{"compound": "CdSe", "space_group": "P6_3mc, hexagonal", "method": "r²SCAN+rVV10", "rms displacement at 298 K (Cd, c) [Å]": 0.159, "rms displacement at 298 K (Cd, perpendicular to c) [Å]": 0.151, "rms displacement at 298 K (Se, c) [Å]": 0.139, "rms displacement at 298 K (Se, perpendicular to c) [Å]": 0.135}
{"compound": "Rh3PtGa2", "space_group": "Pmc2_1, orthorhombic", "method": "DFT (r2SCAN)", "field gradient Vzz (Pt) [×10²¹ V/m²]": -9.30, "field gradient's asymmetry (Pt)": 0.14}
{"compound": "FeCrO2F2", "space_group": "Pmm2, orthorhombic", "method": "r²SCAN + spin-orbit coupling", "magnetic anisotropy constant [MJ/m³]": 0.22, "magnetic anisotropy energy [meV per magnetic atom]": 0.046}
{"compound": "monolayer BiBrTe stacked on monolayer WSe2", "method": "r²SCAN+rVV10 with HSE06 band edges", "electron barrier from the lower sheet into the upper [eV]": -1.085}
{"compound": "HgCrIO6", "space_group": "P312, trigonal", "method": "DFT (r2SCAN)", "field gradient Vzz (Hg) [×10²¹ V/m²]": -5.93, "field gradient's asymmetry (Hg)": 0.05, "quadrupole coupling size (Hg) [MHz]": 55.5, "highest NQR line (Hg) [MHz]": 27.8}
{"compound": "Sr2AlNbO6", "space_group": "Fm-3m, cubic", "system": "at 600 K", "method": "DFT (r2SCAN)", "lattice thermal conductivity [W/(m K)]": 4.2, "isotopically pure lattice thermal conductivity [W/(m K)]": 4.2, "lattice thermal conductivity in 100 nm grains [W/(m K)]": 4.0, "lattice thermal diffusivity [mm²/s]": 1.3, "heat capacity weighted anharmonic linewidth percent of frequency": 5.3, "cubic forces at classical thermal displacements percent of harmonic": 17}
{"compound": "MoPdAu", "space_group": "I4mm", "system": "197Au Mössbauer spectrum", "method": "DFT (r2SCAN)", "quadrupole splitting (Au) [mm/s]": -0.04, "field gradient Vzz (Au) [×10²¹ V/m²]": -0.36, "field gradient's asymmetry (Au)": 0.00}
{"compound": "BaZrN2", "space_group": "P4/nmm, tetragonal", "system": "Ba_{i}", "method": "r²SCAN with HSE06 band edges", "remark": "further charges may be stable", "transition level above valence band (+1/0) [eV]": 2.06}
{"compound": "La6IrBr10", "space_group": "P-1, triclinic", "method": "r²SCAN+rVV10", "magnetic moment [μB/atom]": 0.00}
{"compound": "Rb2BiMg3F12", "space_group": "R-3m, rhombohedral", "method": "r²SCAN shifted to the HSE06 gap", "theoretical onset above band gap [eV]": 0.03, "efficiency of an ideal solar cell 0.5 μm thick by direct absorption [%]": 10.4}
{"compound": "LiCm2IrO6", "space_group": "P2_1/c, monoclinic", "method": "DFT (r2SCAN)", "quadrupole coupling size (Ir) [MHz]": 365, "highest NQR line (Ir) [MHz]": 188}
{"compound": "melt-quenched amorphous As14Te34Se52", "method": "r²SCAN+rVV10", "formation energy [eV/atom]": 0.050}
{"compound": "wurtzite-stannite Cu2ZnSiS4", "method": "GW (G₀W₀@r²SCAN)", "theoretical least direct gap [eV]": 2.76, "theoretical band gap with spin-orbit coupling [eV]": 2.76, "theoretical least direct gap with spin-orbit coupling [eV]": 2.76, "observed": "smallest direct gap 3.39 eV (wurtz-stannite, single crystal, E perpendicular to c, extrapolated to 0 K, piezoreflectance), band gap 3.04 eV (orthorhombic, wurtzite-derived)"}
{"compound": "ScZrVNi3", "space_group": "R3m, rhombohedral", "method": "r²SCAN + spin-orbit coupling", "orbital moments (spins along c, Sc) [μB]": -0.002, "orbital moments (spins along c, Zr) [μB]": 0.002, "orbital moments (spins along c, Ni) [μB]": 0.013, "orbital moments (spins along a, Sc) [μB]": -0.001, "orbital moments (spins along a, Zr) [μB]": 0.002}
{"compound": "TaFeRuPt", "space_group": "Pmmm, orthorhombic", "method": "r²SCAN + spin-orbit coupling", "orbital moments (spins along b, Fe) [μB]": 0.053, "orbital moments (spins along b, Ru) [μB]": 0.011, "orbital moments (spins along b, Pt) [μB]": 0.010}
{"compound": "Tl2Hg2ZrCl6", "space_group": "C2/m, monoclinic", "method": "r²SCAN+rVV10", "field gradient's asymmetry (Tl)": 0.66, "field gradient Vzz (Hg) [×10²¹ V/m²]": 4.38, "field gradient's asymmetry (Hg)": 0.89, "quadrupole coupling size (Hg) [MHz]": 41.0, "highest NQR line (Hg) [MHz]": 23.1}